DFT results

Formula; Symmetry; Case; Theory; Remark; Result
hydroxylated monoclinic ZrO2(-111), with 4.5 bridging OH per nm²; -; "N atom (in C9H17N2Zr; bonded to 2 C and Zr, and to Zr of the surface; one of 2 alike) of the adsorbed product of the step O-H* + ZrCp(NMe2)3 → O-Zr(C5H5)(NMe2)2* + HNMe2, coverage 0.75 per nm²"; PBEsol ΔSCF on r2SCAN+rVV10 geometries; "not checked against measurements; the product may have lower forms"; N 1s BE shift vs. N bonded to 2 C and Zr in ZrCp(NMe2)3(g) -0.32 eV
CuAu-ordered Ga0.5Al0.5As; P-4m2, #115; silicon atom occupying an aluminum lattice site, an ordered alloy; DD-RSH-CAM + a hydrogenic model with r2SCAN's band mass; "not converged with the cell's size; this method missed its lab check"; "(1+/0) charge transition level above the VBM 2.02 eV; (1+/0) charge transition level below the CBM 0.02 eV"
zirconium carbide; Fm-3m, #225; copper diffusion via vacancies, on C's site, paired with a vacancy of C, rich limits set by the pure elements or spontaneous vacancies, ignoring other compounds; RPBE on r2SCAN geometries; "the same calculation in r2SCAN missed its lab check; diffusion in real samples may be far faster"; "activation energy of diffusion with equilibrium vacancies, Zr-rich 2.69 eV; activation energy of diffusion with equilibrium vacancies, C-rich 3.57 eV"
monoclinic hafnium oxide; P2_1/c, #14; complex formed by hydrogen in an interstitial position and the oxygen self-interstitial, in its lowest form at each charge; HSE06 hybrid DFT; not checked against measurements; "CTL (+1/-1) referenced to the valence band edge, cell volume changed hydrostatically by -1.5% 2.083 eV; CTL (+1/-1) referenced to the valence band edge, cell volume changed hydrostatically by +1.5% 2.060 eV; Fermi level above EV at which the stable charge state changes between +1 and -1, with -2% biaxial strain in the (001) plane 2.064 eV; Fermi level above EV at which the stable charge state changes between +1 and -1, with +2% biaxial strain in the (001) plane 2.093 eV; Fermi level above EV at which the stable charge state changes between +1 and -1, at -1% strain under uniaxial stress along [100] 2.075 eV; Fermi level above EV at which the stable charge state changes between +1 and -1, at +1% strain under uniaxial stress along [100] 2.048 eV"
non-crystalline In–Ga–Zn oxide with [In]:[Ga]:[Zn] = 1:1:4; -; "Zn atom (bonded to 4 O; 3.49 Å from the defect) at an O vacancy (charge +2; the missing O was bonded to 2 Ga and 1 Zn; nearest metals Zn at 2.6 Å, Ga at 3.0 Å, Zn at 3.1 Å, Ga at 3.1 Å and In at 3.1 Å)"; HSE06 on r2SCAN geometries; "such values missed their lab check; a learned potential made the glass; includes a lasting rearrangement of the glass"; ⁶⁷Zn C_Q 25.9 MHz
W_2 on F-terminated TiN(111), F filling every site of the next N layer; -; -; r2SCAN+rVV10; "an idealized termination; this method missed its lab check; reactions weren't searched for, so a lower one may exist"; ΔE (surface-bond-breaking vs lowest-energy intact configuration) -4.04 eV
silicon carbodiimide nitride; Aea2, #41; phosphorus atom occupying a carbon lattice site, with the pure elements as reservoirs; r2SCAN with HSE06 band edges + a polaron self-interaction correction; "not converged with the cell's size; not checked against measurements"; "formation energy ΔEf with the Fermi level at the center of the bandgap 0.63 eV; defect charge state q (EF at midgap) 0.00 e"
short-circuited TiN(111)/Hf0.5Zr0.5O2(001)/TiN(111) capacitor with a polar Pca2_1 film and Ti-terminated electrodes; -; 8 cation planes thick, ordered alloy, rock-salt TiN strained to fit the film, abrupt single-domain model, polarization counted from cubic fluorite, with 1/2 O added for each outermost cation at its top interface, at the bottom electrode; r2SCAN+rVV10; "this method missed its lab check; includes any change in the interface's bonding"; "ΔφBn on switching P from pointing toward the electrode to pointing away from it 0.37 eV; change in electron Schottky barrier height on polarization reversal, scaled to a thick film (P away from minus toward the electrode) 0.40 eV; λ_eff 0.033 Å"
silanol-terminated SiO2 (α-cristobalite, (101) face) with 4.9 single ≡Si–OH sites per nm²; -; "N atom (in C16H41N4Nb; bonded to H, 2 C and Nb; donating an H bond to O; N-C 1.48 to 1.50 Å, N-Nb 2.29 Å) of reacted Nb(NtBu)(NEt2)3 (turned into C16H41N4Nb (with H2 from the slab, on O)), coverage 0.61 per nm²"; HSE06 ΔSCF on r2SCAN+rVV10 geometries; "not checked against measurements; other products may be lower"; core-level N 1s binding-energy shift (relative to N bonded to 2 C and Nb in gaseous Nb(NtBu)(NEt2)3) 2.24 eV
interstitial C near the interface of SiO2 on 4H-SiC(11-20); -; 0.9 Å into the amorphous SiO2 from interface 1, bonded to 1 C + 1 O at charge +2, bonded to 1 O at charge -2; HSE06 hybrid DFT; "one site in one model; shallow levels aren't counted; includes a wider rearrangement of the stack; the defect moves or rebonds away from this site"; "trap charge state in equilibrium with EF at Ev of 4H-SiC 2 e; defect charge state with the Fermi level at the conduction band edge of 4H-SiC 0.00 e"
zinc-blende InP; F-43m; Cu on In's site, charge -2, no free-carrier scattering, 1e20 defects/cm³; HSE06 (partly with r2SCAN force constants) + T-matrix and Boltzmann transport; "the same calculation in r2SCAN missed its lab check on dopants that give free carriers; the defect's scattering is probably a little low; the change in the bonds probably reaches beyond the atoms calculated"; "average phonon-defect relaxation rate 1/τ at 0.5 THz, force-constant change only 0.012 ns⁻¹; average phonon-defect relaxation rate 1/τ at 1 THz, force-constant change only 0.30 ns⁻¹; average phonon-defect relaxation rate 1/τ at 1.5 THz, force-constant change only 2.3 ns⁻¹; average phonon-defect relaxation rate 1/τ at 2 THz, force-constant change only 14 ns⁻¹; average phonon-defect relaxation rate 1/τ at 3 THz, force-constant change only 36 ns⁻¹"
gaseous P(OEt)2; -; name: diethoxophosphorus; B2GP-PLYP-D3(BJ)//ωB97X-D3(BJ); not checked against measurements; "vertical ionization energy 7.31 eV; adiabatic ionization energy 6.18 eV; vertical electron affinity 0.17 eV; adiabatic electron affinity 0.49 eV; first VDE of the corresponding monoanion 0.76 eV"
Ce-doped t-ZrO2 (P42/nmc) at 12.5% of cation sites, with dopants filling successive neighbouring cation planes perpendicular to the polar-phase b axis; -; stress-free, Zr28Ce4O64 cell; HSE06 hybrid DFT; not checked against measurements; calculated Eg (counting any defect levels) 4.21 eV
H_i near the HfO2/SiO2/Si0.75Ge0.25(001) interface (Si0.75Ge0.25 strained to Si); -; 0.7 Å into the amorphous SiO2 from interface 4, the lower (001) face of Si0.75Ge0.25 against SiO2, bonded to 1 O at charge +1, bonded to 1 Si at charge -1; HSE06 hybrid DFT; "one site in one model; its depth differs with its charge"; "net spin magnetic moment in charge state +1 0.00 μ_B; nearest-neighbour distance of the H atom (H–O), q = +1 0.976 Å; intrinsic atomic orbital (IAO) partial charge of H in charge state +1 0.40 e"
gaseous V(NEtMe)3⁻; -; anion of: tris(ethylmethylamido)vanadium; ωB97M-V//ωB97X-D3(BJ); -; spin degeneracy of the electronic ground state 4
the aqueous cleavage of the Si-O bond of Si(OH)2(O⁻)-OSiH3 (a cluster model of SiO2 in an alkali) by HF; -; 3 further explicit waters, etchant at 1 mol/L, associative path; ωB97M-V/C-PCM//B3LYP-D4; this method missed its lab check; "reactant-complex free energy at 25 °C, referenced to the free reactants -66.1 kJ/mol; G_rel of the 1st TS (forming Si–F bond, 25 °C, zero at separated reactants) -40.7 kJ/mol; ΔG of the adduct intermediate with respect to the separate reactants at 25 °C -54.2 kJ/mol; ΔG of TS2 vs. separated reactants (Si–O cleavage, 25 °C) -17.7 kJ/mol; Gibbs free energy of the product complex relative to the separated reactants at 25 °C -54.6 kJ/mol"